With PBEsol+D3(BJ), we obtain for the (100) surface of tetragonal barium thioaluminate (BaAl2S4) (space group I422, #97) (3.8-Å-thick slab) (remark: doubtful: it includes the strain energy of another functional's geometry) a surface energy σ of 0.49 J/m².